* Zr2NbSe6, two-dimensional (2D) nanosheet: r²SCAN+D3(BJ)-ATM workfunction 5.18 eV
* Pt2ZnSi2 (C2/m), (110) surface, 12.4 Å film: GGA-PBEsol (remark: doubtful: the cells may differ in a second way, such as a distortion that only some of them made, so their differences needn't come from the stated change) workfunction 4.78 eV
* ScAuZnAl, (110) slab, about 9 Å thick, with mercury in place of the outermost zinc: HSE workfunction 4.20 eV
* rhombohedral PtNi2Si4 (R-3m), (11-20) surface, film thickness 7.3 Å: SCAN+rVV10 workfunction 5.05 eV
* monoclinic Ba4AgGe (C2/c), (001) surface, film thickness 6.2 Å: r²SCAN workfunction 2.41 eV
* Zr2VS4Te2, bismuth at the tellurium position (Bi_Te) (next to 2 V and 1 Zr) in a sheet, site fraction 1/6: GGA-PBEsol (remark: doubtful) workfunction 5.19 eV
* orthorhombic CuSbSe (Pnma), (010) surface, film thickness 10.2 Å: r²SCAN workfunction 4.93 eV
* cubic MgRhNiIn (F-43m), (110) surface, film thickness 8.8 Å: GGA-PBEsol workfunction 4.39 eV
* tetragonal CsCuF3 (P4/mbm), (100) surface, film thickness 12.9 Å: EV93 (remark: doubtful) workfunction 4.99 eV
* cubic In2Ge (Fm-3m), (110) surface, film thickness 11.9 Å: r²SCAN workfunction 4.14 eV
* tetragonal YScRuAg (P4mm), (110) surface, film thickness 9.3 Å: HSE workfunction 3.64 eV
* tetragonal Ca2MgRh2 (P4/mbm), (100) surface, film thickness 13.9 Å: r²SCAN+rVV10 workfunction 3.05 eV
* TaSiP, (100) slab, about 8 Å thick, orientation given in the ordered crystal's axes, with niobium in place of the outermost tantalum: GGA-PBEsol workfunction 4.67 eV
* BaPtPdIn2 (P4/nmm), (100) surface, 9.5 Å film: GGA-PBEsol (remark: doubtful: the cells may differ in a second way, such as a distortion that only some of them made, so their differences needn't come from the stated change) workfunction 3.52 eV
* orthorhombic TaRhSi (Pnma), (001) surface, film thickness 10.9 Å: HSE workfunction 4.11 eV
* orthorhombic FePd3Cu (Cmcm), (110) surface, film thickness 7.6 Å: GGA-PBEsol workfunction 4.71 eV